{"formula": "AgBi2InS5", "sg": "Cmc21", "case": "electrons", "xc": "HSE06 with spin–orbit coupling", "highest power factor over relaxation time (300 K) [×10¹⁰ W/(m K² s)]": 5.2, "highest power factor over relaxation time (600 K) [×10¹⁰ W/(m K² s)]": 14, "highest power factor over relaxation time (900 K) [×10¹⁰ W/(m K² s)]": 21}
{"formula": "Sr3Sn2O7", "sg": "Cmcm, no. 63", "case": "conduction electrons", "xc": "r2SCAN with spin–orbit coupling", "highest power factor over relaxation time (300 K) [×10¹⁰ W/(m K² s)]": 2.8, "highest power factor over relaxation time (600 K) [×10¹⁰ W/(m K² s)]": 7.7, "highest power factor over relaxation time (900 K) [×10¹⁰ W/(m K² s)]": 13}
{"formula": "chalcopyrite CuAlS2", "case": "conduction electrons", "xc": "HSE06 with spin–orbit coupling", "highest power factor over relaxation time (300 K) [×10¹⁰ W/(m K² s)]": 9.4, "highest power factor over relaxation time (600 K) [×10¹⁰ W/(m K² s)]": 30, "highest power factor over relaxation time (900 K) [×10¹⁰ W/(m K² s)]": 54}
{"formula": "Y2SnTe4", "sg": "C2/m, no. 12", "case": "free holes", "xc": "r2SCAN with spin–orbit coupling", "remark": "The undoped crystal's own electrons and holes change the coefficient by 10 μV/K or more up to 10¹⁸ per cm³ at 600 K and up to 10¹⁹ at 900 K, and the second set's often at heavier doping and lower temperature too. Those values, of which some even have their sign reversed, hang on the gap, and on giving electrons and holes the same relaxation time. r2SCAN usually makes a gap too narrow. HSE06 gives these bands a gap of 0.77 eV", "highest power factor over relaxation time (with a coefficient of at least 100 microvolt per K, 300 K) [×10¹⁰ W/(m K² s)]": 4.0}
{"formula": "MgZn2TeO6", "sg": "C2/c", "case": "electrons", "xc": "HSE06 with spin–orbit coupling", "highest power factor over relaxation time (300 K) [×10¹⁰ W/(m K² s)]": 2.4, "highest power factor over relaxation time (600 K) [×10¹⁰ W/(m K² s)]": 6.5, "highest power factor over relaxation time (900 K) [×10¹⁰ W/(m K² s)]": 12}
{"formula": "CaBi6V4O20", "sg": "P-1", "case": "electrons", "xc": "HSE06 with spin–orbit coupling", "remark": "The electrons are so heavy that they may hop rather than move in bands, which the calculation assumes", "highest power factor over relaxation time (300 K) [×10¹⁰ W/(m K² s)]": 5.5, "highest power factor over relaxation time (600 K) [×10¹⁰ W/(m K² s)]": 5.1, "highest power factor over relaxation time (900 K) [×10¹⁰ W/(m K² s)]": 5.5}
{"formula": "Sn3S4", "sg": "C2/m, no. 12", "case": "conduction electrons", "xc": "HSE06 with spin–orbit coupling", "highest power factor over relaxation time (with a coefficient of at least 100 microvolt per K, 300 K) [×10¹⁰ W/(m K² s)]": 3.3, "highest power factor over relaxation time (with a coefficient of at least 100 microvolt per K, 600 K) [×10¹⁰ W/(m K² s)]": 37}
{"formula": "Ag3SbS4", "sg": "I-42m, no. 121", "case": "conduction electrons", "xc": "r2SCAN with spin–orbit coupling", "remark": "The undoped crystal's own electrons and holes change the coefficient by 10 μV/K or more up to 10¹⁸ per cm³ at 600 K and up to 10¹⁹ at 900 K, and the second set's often at heavier doping and lower temperature too. Those values hang on the gap, and on giving electrons and holes the same relaxation time. r2SCAN usually makes a gap too narrow. HSE06 gives these bands a gap of 1.16 eV", "highest power factor over relaxation time (300 K) [×10¹⁰ W/(m K² s)]": 1.3, "highest power factor over relaxation time (600 K) [×10¹⁰ W/(m K² s)]": 6.3, "highest power factor over relaxation time (900 K) [×10¹⁰ W/(m K² s)]": 15}